harmonic transition-state theory on r2SCAN+rVV10//rev-vdW-DF2 gives the reaction H2* → 2 H* on Si-terminated CoSi2(111) precovered with 13.5 Si per nm² (1.12 nm² cell) (remark: the same calculation in rev-vdW-DF2 missed its lab check on clean surfaces' barriers; the saddle has no imaginary mode on a rigid slab) a log10 of the forward rate constant in s⁻¹ (200 °C) of 4.7, a log10 of the forward rate constant in s⁻¹ (300 °C) of 5.6, a log10 of the forward rate constant in s⁻¹ (400 °C) of 6.2, a log10 of the backward rate constant in s⁻¹ (300 °C, per site at unit coverages) of 0.1 and a log10 of the reaction probability per collision from the gas (300 °C) of -6.2.
r2SCAN-D4//ωB97X-D3(BJ) gives the gas-phase dissociative electron attachment e⁻ + AlMe2(OH) → AlMe(OH)⁻ + CH3 (remark: not checked against measurements) a thermochemical threshold energy at 0 K of 2.35 eV.
DFT (r2SCAN) predicts that Sc,H-codoped polar orthorhombic HfO2 (Pca2₁) with Sc on 3.12% of cation sites and H on 1.56% of anion sites (σ = 0, single SQS configuration, Hf31ScO63H) has a mean static permittivity (at fixed strain) of 21.4, a static permittivity along the long axis a (at fixed strain) of 19.0, a static permittivity along b (at fixed strain) of 23.1 and a static permittivity along the polar axis c (at fixed strain) of 22.1.
r2SCAN on r2SCAN+rVV10 geometries predicts that a Mo atom (bonded to 2 O and 2 Cl, and to O of the surface) of intact adsorbed MoO2Cl2 on hydroxylated wurtzite ZnO(0001), with 5.6 bridging OH per nm² (coverage 0.92 per nm²) (remark: the slab has an unscreened polarization field; partly dissociated, with a bond stretched by over 18%; a bond of the surface opens) has a Bader charge of Mo (ground state) of 2.55 e.
DFT (r2SCAN) gives B_O in MgO (charge state +3, B relaxed off-center, resembling an interstitial–vacancy pair) a distance from B to O (the 3 nearest O among the neighbors of B and of its starting site) of 1.52 Å, a stretching force constant between B and O (the 3 nearest O among the neighbors of B and of its starting site) of 8.6 eV/Å², a distance from B to Mg (the 3 nearest Mg among the neighbors of B and of its starting site) of 2.14 Å, a stretching force constant between B and Mg (the 3 nearest Mg among the neighbors of B and of its starting site) of 8.6 eV/Å², a distance from B to Mg (the 4th nearest Mg among the neighbors of B and of its starting site) of 2.17 Å and a stretching force constant between B and Mg (the 4th nearest Mg among the neighbors of B and of its starting site) of 7.9 eV/Å².
PBEsol ΔSCF on HSE06 geometries predicts that an O atom (bonded to 1 H at 0.96 Å, 1 Si at 1.67 Å and 1 Zr at 2.32 Å; bonded to the added H; 0.9 Å into the amorphous SiO2 from the interface) at interstitial H (charge +1; 1.4 Å into the amorphous SiO2 from the interface) in a stack of (100)-oriented orthorhombic Hf0.5Zr0.5O2 on amorphous SiO2 (remark: atoms' shifts narrowly missed their lab check; one small model of the interface; the alloy is an ordered stand-in; includes this model's interface dipole) has a core-level O 1s binding-energy shift (relative to the mean line inside the orthorhombic Hf0.5Zr0.5O2 without the defect) of 2.79 eV, an initial-state part of the O 1s shift (relative to the mean line inside the orthorhombic Hf0.5Zr0.5O2 without the defect) of 1.32 eV and a final-state (screening) part of the O 1s shift (relative to the mean line inside the orthorhombic Hf0.5Zr0.5O2 without the defect) of 1.47 eV.
PBEsol ΔSCF on r2SCAN+rVV10 geometries predicts that a surface O atom (bonded to 2 Hf, and to In of the adsorbate; level with the adsorbate-free surface's top heavy atom) beside intact adsorbed InMe3 on bare, unpassivated (-111) surface of the monoclinic polymorph of HfO2 (adsorbed at a surface density of 0.76 × 10¹⁴ per cm²) (remark: its lab check passed, but had no case like this) has a core-level O 1s binding energy (from the vacuum level of the adsorbate-free surface, calibrated to one measured line) of 534.92 eV and a core-level O 1s binding-energy shift (relative to the substrate's own line) of -0.73 eV.
ωB97M-V/SMD//B3LYP-D4 predicts that the first intermediate in the aqueous cleavage of the Si-O bond of Si(OH)3-OAl(OH)3⁻ (a cluster model of a silicate of Al) by water (helped by H3PO4) (3 further explicit waters, etchant at 1 mol/L, associative path; at this point: adduct) has a Si-O Wiberg bond order (bond to the leaving group) of 0.59, an intrinsic atomic orbital charge on the central Si of 1.89 e and an intrinsic atomic orbital charge on the leaving O of -0.90 e.
HSE06-D3//r2SCAN+rVV10 gives Hf(NMe2)4 adsorbed on fluorinated monoclinic ZrO2(-111), with 18.0 F per nm² (intact molecule, surface coverage 0.75 nm^-2) (remark: not checked against measurements; the surface is metastable, as it has a lower form; a bond of the surface opens) an adsorption energy (negative if bound) of -2.45 eV.
DFT (r2SCAN) gives interstitial N at the coincidence interface of tetragonal MoSi2(110) with N-terminated TiN(111) (one solute atom per 0.71 nm², matched at 4:9 surface cells, rotated by 0.1°, TiN strained by 0.9% and 0.6%) (remark: this method missed its lab check; an idealized interface, with no sites tried inside the TiN; the fracture surfaces are metastable) a Rice-Wang change in the work of separation per solute atom (negative if embrittling) (solute on the MoSi2 fracture surface) of -0.98 eV and a change in the work of separation per area (solute on the MoSi2 fracture surface) of -0.22 J/m².
B2GP-PLYP-D3(BJ)//ωB97X-D3(BJ) gives the dipolar dissociation (DD) channel e + CHF2CF2CH2F → F⁻ + [CHF2CF2CH2]⁺ + e (gas phase, rearranged cation) (parent molecule: 1,1,2,2,3-pentafluoropropane) (remark: not checked against measurements) a thermochemical threshold energy at 0 K of 9.18 eV.
rev-vdW-DF2 predicts that free-standing 2H-MoTe2 monolayer with an adsorbed Sb atom (remark: not checked against measurements) has a binding energy of the free neutral atom to the sheet (positive if bound) of 0.58 eV.
DD-r2SCAN predicts that the H_i–Va_Hf complex in zircon-type HfSiO4 (lowest-energy configuration for each charge state) (remark: not checked against measurements) has a relaxation volume (charge -1, Fermi level at the valence band top) of 3.9 Å³, a relaxation volume (charge -1, Fermi level at the conduction band bottom) of 0.0 Å³, a slope of the formation energy with tensile biaxial strain in the (001) plane (charge -1, Fermi level at the valence band top) of -9 meV/%, a slope of the formation energy with tensile strain under uniaxial stress along [100] (charge -1, Fermi level at the valence band top, minimum over orientations) of -64 meV/% and a slope of the formation energy with tensile strain under uniaxial stress along [100] (charge -1, Fermi level at the valence band top, maximum over orientations) of 56 meV/%.
ωB97X-D3(BJ) gives the first-order saddle point on the gas-phase reaction path from MoCl5 + Si(OCH3)(OSiH3)3 to Mo(OSi(OSiH3)3)Cl4 + CH3Cl (doublet path; second reactant: a molecular model of a methoxy group; surface modeled: silica) a magnitude of the imaginary frequency of 602 cm-1, a total Hirshfeld charge on the first reactant's atoms of -0.15 e and a net spin population on the first reactant's atoms of 0.98.
PBE0-D3(BJ)/SMD//B3LYP-D4 gives Si-Si bond scission by OH⁻(aq) in Si(OSiH3)2(SiH3)-SiH3 (a molecular model of Si under native oxide) (microsolvated by 3 extra waters, 1 mol/L etchant, associative route) (remark: this method missed its lab check; in ωB97M-V/SMD it lies below a neighboring minimum, so is no barrier from that side) a Gibbs energy of the first transition state relative to the separated reactants (Si-O forms and H transfer, 25 °C) of 40.1 kJ/mol.
ωB97X-D3(BJ) gives gaseous SnMeI3⁺ (doublet, cation of: triiodo(methyl)tin) a zero-point energy of 1.051 eV, a lowest harmonic wavenumber of 46 cm-1 and a highest harmonic wavenumber of 3208 cm-1.
scalar-relativistic r2SCAN gives an isolated Cl⁰–Sc⁰ atom pair (lowest-energy state found, with respect to the isolated atoms) (remark: not checked against measurements) an interaction energy (0.15 Å apart) of 12212.0 eV, an interaction energy (0.2 Å apart) of 7015.5 eV, an interaction energy (0.25 Å apart) of 4502.1 eV, an interaction energy (0.3 Å apart) of 3026.0 eV, an interaction energy (0.35 Å apart) of 2069.9 eV and an interaction energy (0.4 Å apart) of 1465.9 eV.
r2SCAN-D4//PBE0-D3(BJ) predicts that the gas-phase reaction [B(SiH3)3]2 → 2 B(SiH3)3 (remark: not checked against measurements) has a dissociation enthalpy at 298 K of 232.5 kJ/mol.
r2SCAN ΔSCF on r2SCAN+rVV10 geometries gives an O atom (in OH; bonded to H, and to Si of the surface; donating an H bond to O) of reacted O2 (split into 2 × OH (with H from the slab, on Si)) on 4H-SiC(0001):H (one H on every first-layer Si) (adsorbed at a surface density of 1.02 × 10¹⁴ per cm²) (remark: other products may be lower) a core-level O 1s binding energy (from the vacuum level of the adsorbate-free surface, calibrated to one measured line) of 537.01 eV.
optB88-vdW//r2SCAN+rVV10 predicts that the reaction RuO4 → RuO3* + O* at a full inhibitor layer of CF3COOH (bound by CF3COOH → C2O2F3* + ½ H2; 6.3 per nm²) on bare Ru(0001) (1.57 nm² cell) (remark: not checked against measurements; the inhibitors move aside, over an unknown barrier; the top may be a constrained point on the way into the layer) has a transition-state energy (relative to the separated reactants) of 2.67 eV and a shift of the transition-state energy by the inhibitor (inhibited less uninhibited surface, each at its best site) of 7.23 eV.
ωB97M-V/SMD//B3LYP-D4 with 12 explicit outer waters predicts that the aqueous half-reaction [Mn(NH3)3(H2O)3]³⁺ + e⁻ ⇌ [Mn(NH3)3(H2O)3]²⁺ (remark: the method's mean absolute error on like measurements is 0.19 V) has a standard reduction potential vs SHE of 1.24 V.
optB88-vdW//PBE0-D3(BJ) predicts that the gas-phase reaction CH3CH(CH3)NC(CH3)NC(CH3)CH3 → CH3C(CH3)NC(CH3)NH + CH3CHCH2 (remark: the same calculation in ωB97M-V missed its lab check on main-group barriers) has an activation enthalpy at 298 K (one step) of 234.9 kJ/mol.
r2SCAN on r2SCAN+rVV10 geometries gives the reaction Si-C + HCl → Si-Cl + H-C of one molecule with one Si-C bond in hybrid organosilica glass (SiCOH) with CH2 substituted for one in four bridging oxygens (simulation cell Si32C16O48H32) (single site chosen for a low-energy transition state: bond length 1.87 Å, Si under attack with 2 O and 2 C neighbors, departing C with 2 H and 2 Si neighbors and angles to the bond of 109°, 110° and 111°) (remark: not checked against measurements; the glass is a bond-switching model) an energy of the molecule beside the bond before it reacts (relative to the free gas and the empty glass) of -0.27 eV.
LAK predicts that Bi2CuZr6 (space group P-62m, #189) (structure optimized with r2SCAN) has a ballistic conductance per area (across the (0001) plane) of 0.636 ×10¹⁵ S/m², a ballistic conductance per area (across the (10-10) plane) of 0.186 ×10¹⁵ S/m², a ballistic conductance per area (across the (11-20) plane) of 0.187 ×10¹⁵ S/m² and a ballistic conductance per area (across the (10-11) plane) of 0.563 ×10¹⁵ S/m².